DFT results

Boltzmann equation in the hybrid HSE06 gives SnV3O9 [P-1] (temperature: 300) a mean width of the phonons, as a share of their frequency, in HSE06 at 300 K of 2.1 % and a share of the lattice thermal conductivity that is tunnelling between modes at 300 K by the Boltzmann equation in HSE06 of 10.28 %.
r²SCAN, of the electrons alone, at long wavelengths gives zinc-blende beryllium polonide a birefringence of 0.000 and a refractive index of 2.894.
r²SCAN+rVV10 predicts that Ag2CdSiSeS3 [Pmn2_1] has a shear modulus of 14 GPa and a Young's modulus of 40 GPa.
BSE on r²SCAN gives Si3As2O9 [P6_3/m] a linear dichroism of the O K edge of 0.441 Mb and a depth of the O K edge's first peak under the conduction band by the Bethe-Salpeter equation of 2.8 eV.
DFT (r2SCAN) predicts that a (010)-oriented ZnAlSbTe surface [Pmn2_1] has a surface energy of 0.28 J/m2.
phonons alone in r²SCAN, at 300 K gives magnesium boride (MgB) [R-3m] a mean free path of electrons at 300 K in r2SCAN of 28.6 nm.
Boltzmann equation in r²SCAN+U gives Sc3MoO6 [R-3] a share of the lattice thermal conductivity that is tunnelling between modes at 300 K by the Boltzmann equation in r2SCAN+U of 4.62 % and a mean width of the phonons, as a share of their frequency, at 300 K by the Boltzmann equation in r2SCAN+U of 1.19 %.
DFT (r2SCAN) gives the (001) surface of SrIrAs2 [Cmcm] a surface energy of 0.68 J/m2.
DFT (r2SCAN) gives pseudocubic Si3P4 [P-43m] a density of 2.63 g/cm³, an energy above competing phases of 31 meV/atom and a cohesive energy of 4.08 eV/atom.
r²SCAN, from the Fermi surface predicts that intermetallic Mg4CuIn [C2/c] has a mean plasma frequency of 5.45 eV.
DFT (r2SCAN) gives Fe6Ge5 [C2/m] a magnetic moment of 1.15 μB/atom.
DFT (r2SCAN) gives the (110) surface of Y4RuCd [F-43m] a surface energy of 1.14 J/m2.